Calculated properties

| Compound | Case | Theory | Remark | net Bader charge of the reacting C atom at the TS [e] |
|---|---|---|---|---|
| clean (0001) surface of ruthenium | reaction Ru(tmm)(CO)3 → Ru(tmm)(CO)2* + CO* (Ru(tmm)(CO)3 = tricarbonyl(trimethylenemethane)ruthenium) at a full inhibitor layer of ethanethiol (bound by EtSH → C2H5S* + ½ H2; 6.3 per nm²), less one molecule per cell,, in-plane cell area 1.57 nm² | r2SCAN+rVV10 | the inhibitors move aside, over an unknown barrier | 0.76 |